| Compound | Symmetry | Case | Method | Remark | Result |
|---|---|---|---|---|---|
| Mo | Im-3m | Ru-O pair (Ru on Mo's site and interstitial O), 108-site supercell | RPBE on rescaled r2SCAN geometries | not checked against measurements; the interaction reaches far, so further shells and periodic images may matter | binding energy (of the most stable configuration found, positive if they attract) 0.228 eV |
| Ru | P63/mmc | Cl-F pair (Cl off-centre on a vacant Ru site and F off-centre on a vacant Ru site), 96-site supercell, 2.58 Å apart, on lattice sites 2.71 Å apart, sharing no host neighbours, Cl beside 4 Ru, F beside 3 Ru | RPBE on rescaled r2SCAN geometries | the same calculation in r2SCAN missed its lab check on indium's pairs in Cu and Ag; may include binding to the vacancies beside the guests | binding energy (positive if they attract) 1.223 eV |